HSE06 run on Ba3Ta4MoO15 [P4/mbm, #127] finished: maximum absolute local magnetic moment on Mo (atomic-sphere integration) = 1.07 μB
r2SCAN run on SrNi3Ge2 [C2/m, #12] finished: energy width ΔE of the hyperbolic window = 0.00 eV, average interband contribution to Im(ε) in the 800–2500 nm range = 35
r2SCAN+U run on PbMn2O6 [P-31m, #162] finished: in-plane electron effective mass m*_ab = 1.0 mₑ, m_e*[001] = 0.62 mₑ
r2SCAN run on Ag2CdGaF8 [P2/m] finished: zz component of the Ag electric-field-gradient tensor in its principal axis system = -10.7 ×10²¹ V/m², η of the EFG at Ag = 0.24, zz component of the Cd electric-field-gradient tensor in its principal axis system = 11.2 ×10²¹ V/m², η of the EFG at Cd = 0.27, zz component of the Ga electric-field-gradient tensor in its principal axis system = -2.30 ×10²¹ V/m², η of the EFG at Ga = 0.37
r2SCAN+SOC run on LiBaVCl6 [P312] finished: orbital moment μ_L of V for spins parallel to the c axis = -0.021 μB, orbital moment μ_L of V with magnetisation parallel to [1 −1 0] = -0.037 μB
HSE06 run on Bi3OTe3 [P6_3/m, #176] finished: calculated energy gap including spin-orbit interaction = 0.00 eV
r2SCAN run on Ho-123 (Ba2HoCu3O7) (remark: metallic, and in good metals electrons carry most of the heat) finished: ratio of bulk modulus to shear modulus = 1.94, speed of longitudinal sound waves = 5.47 km s⁻¹, transverse sound velocity = 3.02 km s⁻¹, average elastic wave velocity v_m = 3.37 km s⁻¹, Debye temperature T_D = 425 K, minimum lattice thermal conductivity κ_min = 1.1 W/mK
r2SCAN run on Zr6AuIn [Pm-3, #200] finished: C_abs/V of a small sphere in water (400–700 nm) = 16 μm²/μm³, C_abs/V of a small sphere in water (700–1350 nm) = 3.1 μm²/μm³
r2SCAN run on Pd6PtCu2 [P4_2/mnm, #136] finished: (ρλ)_max (worst transport axis) = 12.2 ×10⁻¹⁶ Ω m², degree of spin polarization of the current = 37 %
HSE06 run on Ag2GaTe3 [Cc] finished: calculated E_gap = 0.0 eV
r2SCAN+rVV10 run on C12H17NO3S [P-1, #2] finished: electron effective mass for density of states calculations = 11 mₑ, CB effective density of states at room temperature = 9.7e+20 per cm³, ΔE to next CB = 0.01 eV, hole effective mass m_h* = 22 mₑ, hole DOS effective mass = 15 mₑ, VB effective density of states at room temperature = 1.4e+21 per cm³
r2SCAN run on InHfNbO6 [P-31c, #163] finished: mean atomic volume = 12 Å^3/atom